Computed values

SnIn₆Ba₂ (P-3m1), (11-20) face, t_film = 13.5 Å
functional: SG4
density of electronic states g(E) within roughly 0.2 eV on either side of the Fermi level: 0.451 states/eV per atom

Zr₄ScN₄ (I4/m)
functional: PBEsol
density of electronic states g(E) within roughly 0.2 eV on either side of the Fermi level: 0.368 states/eV per atom
Voigt–Reuss–Hill shear modulus: 131.7 GPa
VRH-averaged elastic modulus E: 326.3 GPa
c11: 375.6 GPa
c12: 121.6 GPa
c13: 106.1 GPa